Calculated properties

* ZB gallium arsenide, Na_Ga, charge -2: PBEsol (partly with r2SCAN force constants) + T-matrix (remark: not checked against measurements; the defect's scattering is probably a little low; a charged defect's resonance can depend on the cell's size; rough, as an atom is too loosely held to be harmonic) lowest resonant phonon-scattering frequency, sharp or broad, from the scattering phase shifts 1.1 THz
* 4H-silicon carbide (P6_3mc), Ti_i, 4H polytype, charge +2, 2 unpaired electrons: PBEsol (partly with r2SCAN force constants) + T-matrix (remark: not checked against measurements; the defect's scattering is probably a little low; a charged defect's resonance can depend on the cell's size; leaves out scattering by the defect's spin or reorientation; from a small supercell, whose images affect the defect strongly; the force constants are rough) lowest resonant phonon-scattering frequency, sharp or broad, from the scattering phase shifts 6.0 THz
* zinc-blende Ge0.5Si0.5 (F-43m), Au_i, ordered model, charge +1: PBEsol (partly with r2SCAN force constants) + T-matrix (remark: not checked against measurements; the real, disordered material conducts heat much less well; rough, as an atom is too loosely held to be harmonic) lowest resonant phonon-scattering frequency, sharp or broad, from the scattering phase shifts 0.66 THz
* zinc-blende aluminum phosphide, Mo_Al, charge +1, 2 unpaired electrons: r2SCAN + T-matrix (remark: not checked against measurements; the defect's scattering is probably a little low; a charged defect's resonance can depend on the cell's size; leaves out scattering by the defect's spin or reorientation) lowest resonant phonon-scattering frequency, sharp or broad, from the scattering phase shifts 3.0 THz
* wurtzite AlN (P63mc), Ge on Al's site, charge +1: PBEsol (partly with r2SCAN force constants) + T-matrix (remark: not checked against measurements; the defect's scattering is probably a little low; a charged defect's resonance can depend on the cell's size) lowest resonant phonon-scattering frequency, sharp or broad, from the scattering phase shifts 6.3 THz
* c-silicon, Mg_i, charge +2: HSE06 (partly with r2SCAN force constants) + T-matrix (remark: not checked against measurements) lowest resonant phonon-scattering frequency, sharp or broad, from the scattering phase shifts 7.2 THz
* rock-salt magnesium oxide, H_i, charge +1: HSE06 (partly with r2SCAN force constants) + T-matrix (remark: not checked against measurements; the defect's scattering is probably a little low; a charged defect's resonance can depend on the cell's size) lowest resonant phonon-scattering frequency, sharp or broad, from the scattering phase shifts 7.8 THz
* rutile tin dioxide, vacancy on the O sublattice, neutral: HSE06 (partly with r2SCAN force constants) + T-matrix (remark: not checked against measurements; a lower structure may have been missed; this charge state may not be the stable one) lowest resonant phonon-scattering frequency, sharp or broad, from the scattering phase shifts 1.8 THz
* gallium antimonide-I, vacancy on the Sb sublattice, charge +3: r2SCAN + T-matrix (remark: not checked against measurements; the defect's scattering is probably a little low; a charged defect's resonance can depend on the cell's size; a lower structure may have been missed; this charge state may not be the stable one) lowest resonant phonon-scattering frequency, sharp or broad, from the scattering phase shifts 2.6 THz
* beta-silicon nitride, C_i, charge -2: PBEsol (partly with r2SCAN force constants) + T-matrix (remark: not checked against measurements; the defect's scattering is probably a little low; a charged defect's resonance can depend on the cell's size; this method makes the pure crystal's conductivity far too high) lowest resonant phonon-scattering frequency, sharp or broad, from the scattering phase shifts 5.0 THz
* zinc-blende InP (F-43m), Bi on P's site, neutral: HSE06 (partly with r2SCAN force constants) + T-matrix (remark: not checked against measurements) lowest resonant phonon-scattering frequency, sharp or broad, from the scattering phase shifts 1.3 THz
* wurtzite ZnO (P63mc), Br on O's site, charge +1: r2SCAN + T-matrix (remark: not checked against measurements; the defect's scattering is probably a little low; a charged defect's resonance can depend on the cell's size) lowest resonant phonon-scattering frequency, sharp or broad, from the scattering phase shifts 2.1 THz
* alpha-alumina (R-3c), Sn_Al, charge +1: r2SCAN + T-matrix (remark: not checked against measurements; the defect's scattering is probably a little low; a charged defect's resonance can depend on the cell's size) lowest resonant phonon-scattering frequency, sharp or broad, from the scattering phase shifts 4.9 THz
* rhombohedral indium gallium zinc oxide (R3m), Mn_Zn, ordered model, charge +1, 4 unpaired electrons: HSE06 (partly with r2SCAN force constants) + T-matrix (remark: not checked against measurements; the defect's scattering is probably a little low; a charged defect's resonance can depend on the cell's size; leaves out scattering by the defect's spin or reorientation; the real, disordered material conducts heat much less well) lowest resonant phonon-scattering frequency, sharp or broad, from the scattering phase shifts 3.1 THz
* bromellite (beryllium oxide), H_O, charge +1: PBEsol (partly with r2SCAN force constants) + T-matrix (remark: not checked against measurements; the defect's scattering is probably a little low; a charged defect's resonance can depend on the cell's size) lowest resonant phonon-scattering frequency, sharp or broad, from the scattering phase shifts 6.6 THz
* zinc-blende boron phosphide (F-43m), H_i, charge -1: r2SCAN + T-matrix (remark: not checked against measurements) lowest resonant phonon-scattering frequency, sharp or broad, from the scattering phase shifts 6.5 THz
* beta-Ga2O3 (C2/m), Cu on Ga's site, octahedral Ga site, neutral, 2 unpaired electrons: r2SCAN + T-matrix (remark: not checked against measurements; leaves out scattering by the defect's spin or reorientation) lowest resonant phonon-scattering frequency, sharp or broad, from the scattering phase shifts 5.1 THz
* diamond (carbon), S_C, neutral: r2SCAN + T-matrix (remark: not checked against measurements) lowest resonant phonon-scattering frequency, sharp or broad, from the scattering phase shifts 8.1 THz
* cubic boron arsenide, O_i, neutral: HSE06 (partly with r2SCAN force constants) + T-matrix (remark: not checked against measurements; from a small supercell, whose images affect the defect strongly; rough, as an atom is too loosely held to be harmonic) lowest resonant phonon-scattering frequency, sharp or broad, from the scattering phase shifts 1.5 THz
* monoclinic zirconia (P2_1/c), Ni_i, charge +2: PBEsol (partly with r2SCAN force constants) + T-matrix (remark: not checked against measurements; the defect's scattering is probably a little low; a charged defect's resonance can depend on the cell's size; the host's anharmonic force constants fit less well than usual) lowest resonant phonon-scattering frequency, sharp or broad, from the scattering phase shifts 4.3 THz
* wurtzite gallium nitride, Sn_Ga, charge +1: HSE06 (partly with r2SCAN force constants) + T-matrix (remark: not checked against measurements; the defect's scattering is probably a little low; a charged defect's resonance can depend on the cell's size) lowest resonant phonon-scattering frequency, sharp or broad, from the scattering phase shifts 4.2 THz
* monoclinic hafnium oxide, Ca_Hf, charge -2: HSE06 (partly with r2SCAN force constants) + T-matrix (remark: not checked against measurements; the defect's scattering is probably a little low; a charged defect's resonance can depend on the cell's size; the host's anharmonic force constants fit less well than usual) lowest resonant phonon-scattering frequency, sharp or broad, from the scattering phase shifts 4.5 THz